{"formula": "Mg at the Σ17 (410)[001] symmetric tilt grain boundary in fcc Cu", "case": "one solute atom per 0.79 nm²", "xc": "r²SCAN", "remark": "this method missed its lab check", "segregation energy from a substitutional site in bulk Cu (negative if bound) (most stable site) [eV]": -0.99}
{"formula": "the second intermediate in the aqueous cleavage of the Si-N bond of SiH3-NHSiH3 (a cluster model of hydrogen-rich nitride or polysilazane) by F⁻", "case": "3 further explicit waters, etchant at 1 mol/L, associative path; at this point: adduct", "xc": "B3LYP-D4/C-PCM", "Si-N distance (bond to the leaving group) [Å]": 2.098, "Si-F distance (new bond) [Å]": 1.727, "angle between the new bond and the bond to the leaving group [degrees]": 179}